Simulation summary

TaW3B4 (Pmm2), (111) surface, slab: large by r2SCAN → adsorption energy of H2O by r2SCAN -0.98 eV, adsorption energy of NH3 by r2SCAN -1.40 eV, adsorption energy of H2O less that of NH3 by r2SCAN 0.41 eV